Calculated properties

- orthorhombic ScB3N4 (Amm2, No. 38), Ima2 ordered phase: PET-OMat-S (machine-learned potential) (remark: doubtful: a label or description may not fit the structure that was computed) total-energy difference E − E(ordered P-43m) -239.8 meV per atom
- tetragonal sodium silver hafnium sulfide (NaAg3HfS4) (P-42m, No. 111): LDA (remark: doubtful: it includes the strain energy of another functional's geometry) total-energy difference E − E(ordered P-43m) 171.3 meV per atom